First-principles data

| Compound | Space group | Case | Method | Remark | Result |
|---|---|---|---|---|---|
| Ag₃AlGa₂S₆ | P31m | P31m site ordering, fraction of unlike pairs = 33% | DFT-PBEsol | - | strong-absorption onset (α = 10 μm⁻¹) 2.084 eV; reflectance at 589 nm 34.33 %; 589 nm refractive index 3.761; extinction coefficient k at 589 nm 0.492; 193 nm refractive index 2.368; extinction coefficient k at 193 nm 2.225 |
| C₆H₁₂ | P2₁/c | - | r2SCAN+D3(BJ) | doubtful | direction-averaged hole mass mh (harmonic mean) 2.542 m_0 |